First-principles data

Task: estimate the GFN1-xTB (tight binding) result for ordered Sn<sub>0.25</sub>Si<sub>0.75</sub> in P3m1 (P = 4 GPa).
Answer: cell volume per atom 23.0 Å³ per atom

Q: What does PBEsol give for HgBiOTe in C2?
A: The lowest optical phonon frequency at Γ (imaginary shown as negative) is 10.34 cm⁻¹.